Compound  Symmetry  System  Theory  Remark  Result
lead platinum oxide PbPtO4  #10  -  LDA  -  density of states within about 0.2 eV of the Fermi energy 0.057 states/eV per atom
In3PAsSb  #6  +2% biaxial strain parallel to (001), zero out-of-plane strain  PBEsol  -  strain energy 8.820 meV per atom; half-trace of the in-plane stress tensor (compression negative) 2.323 GPa
cesium selenide Cs2Se5  #12  constrained to the Cs2Te5 lattice  r2SCAN  -  theoretical minimum direct band gap 0.803 eV
hafnium niobium nickel silicide HfNb2NiSi4  #6  -  LAK  -  density of states within about 0.2 eV of the Fermi energy 0.335 states/eV per atom
Y-Cu-In compound Y5CuIn4  #123  -  r2SCAN  -  density of states within about 0.2 eV of the Fermi energy 0.561 states/eV per atom
K2SBr3Cl3  #42  -  PBEsol  -  median optical excitation energy 3.703 eV
ordered PbS0.5Te0.5  #122  -  r2SCAN  doubtful  effective mass of electrons 0.46 m₀
α-silver gallate  #166  -  LDA  doubtful: it includes the strain energy of another functional's geometry  E_f -1.5 eV per atom